Computed values

| formula | case | functional | remark | result |
|---|---|---|---|---|
| Hf in place of one Si atom in the top plane of the Si-terminated MnP-type RhSi(011) surface | lattice constants ordered b < a < c | BEEF-vdW on rescaled rev-vdW-DF2 geometries | the same calculation in rev-vdW-DF2 missed its lab check on pure metals | substitution energy of Hf for Si relative to bulk Hf and bulk Si 0.47 eV |
| Ni/Si-terminated NiSi(111) with one Ni atom 0.5 Å below the surface replaced by Ag | lattice constants ordered b < a < c | r2SCAN+rVV10 on rescaled rev-vdW-DF2 geometries | the same calculation in rev-vdW-DF2 missed its lab check on pure metals | reaction energy for substituting Ag for Ni, consuming solid Ag and forming ferromagnetic solid Ni 1.05 eV; energy of segregation from the corresponding site 4.0 Å deep to this site (negative if favorable) -1.46 eV |
| S in place of one Al atom in the top plane of the Al/Ir-terminated IrAl(110) surface | S relaxes off the site | RPBE on rescaled rev-vdW-DF2 geometries | the same calculation in rev-vdW-DF2 missed its lab check on pure metals | S-for-Al substitutional energy with μ(S) = E(H<sub>2</sub>S, gas) − E(H<sub>2</sub>, gas) and μ(Al) = E(solid Al) per atom 1.61 eV; energy of segregation from the corresponding site 4.4 Å deep to this site (negative if favorable) -3.04 eV |
| Al-terminated RuAl(100) slab with N substituted at one Al site 5.8 Å below the surface | N moves off-site on relaxation | RPBE on rescaled rev-vdW-DF2 geometries | the same calculation in rev-vdW-DF2 missed its lab check on pure metals | ΔE<sub>sub</sub> (N from NH<sub>3</sub>(g) − 3/2 H<sub>2</sub>(g), Al to Al(s)) 4.95 eV |